| crystal | symmetry | method | remark | result |
|---|---|---|---|---|
| MgBeSn2P2As2 | P1 | LAK | - | reciprocal of the direction-averaged inverse hole effective mass 0.278 mₑ; energy relative to the composition-weighted average of BeSnPAs and MgSnPAs in their Cc forms 23.78 meV per atom |
| Rb2InScS4 | P-3m1 | PBEsol | doubtful | reciprocal of the direction-averaged inverse hole effective mass 0.576 mₑ |
| Na3TaS4 | P-43m | LDA | - | reciprocal of the direction-averaged inverse hole effective mass 3.747 mₑ |
| cubic LiRbHgTe | #216 | r2SCAN | - | reciprocal of the direction-averaged inverse hole effective mass 0.593 mₑ; median photon energy hν for optical transitions 3.407 eV |
| orthorhombic LiSiNO | #59 | PBEsol | doubtful | reciprocal of the direction-averaged inverse hole effective mass 0.710 mₑ |
| rhombohedral SnGeO3 | #146 | r2SCAN | - | reciprocal of the direction-averaged inverse hole effective mass 0.699 mₑ |
| monoclinic Cs2Li2Cd2Se3S | #5 | r2SCAN+D3(BJ) | - | reciprocal of the direction-averaged inverse hole effective mass 0.709 mₑ |
| rhombohedral Rb4AgH5 | #166 | r2SCAN-L | - | reciprocal of the direction-averaged inverse hole effective mass 1.256 mₑ |
| Cu2CaSiS4 | I-42m | PBEsol | - | reciprocal of the direction-averaged inverse hole effective mass 0.768 mₑ; polycrystalline shear modulus in the Voigt-Reuss-Hill approximation 15.71 GPa; E_VRH 43.77 GPa; C11 113.1 GPa; C12 79.26 GPa |
| rhombohedral CdLa2PbO6 | #146 | PBEsol | doubtful | reciprocal of the direction-averaged inverse hole effective mass 2.187 mₑ |
| trigonal KLaSnF6 | #143 | r2SCAN | - | reciprocal of the direction-averaged inverse hole effective mass 2.565 mₑ; polycrystalline shear modulus in the Voigt-Reuss-Hill approximation 20.90 GPa; E_VRH 55.07 GPa; C11 70.00 GPa; C12 38.95 GPa |
| AuBO2 | C2/c | r2SCAN+D3(BJ) | - | reciprocal of the direction-averaged inverse hole effective mass 1.736 mₑ |